Calculated properties

| Formula | Space group | Case | Theory | Calculated E_gap [eV] |
|---|---|---|---|---|
| Hf2Ni2GaSb | I-42d | - | PBEsol+DMFT | 0.4 |
| K2HgTe2 | C2/m | (010) surface, 10.6 Å film | HISS | 2.8 |
| Au2Ag | I4/mmm | (001) surface, 18.4 Å film | r²SCAN+SOC | 0.0 |
| Tl3AsSe2S | Cm | - | GW (G₀W₀@PBE) | 1.2 |